BN (F-43m), Mg on B's site next to interstitial H, charge +1, spin 1/2, about Cs symmetry by DD-PBE0 on HSE06 geometries (remark: probably depends on the cell's size) => net spin magnetization summed over all B sites -0.01 electrons, net spin magnetization summed over all H sites 0.00 electrons, net spin magnetization summed over all Mg sites 0.02 electrons, net spin magnetization summed over all N sites 0.99 electrons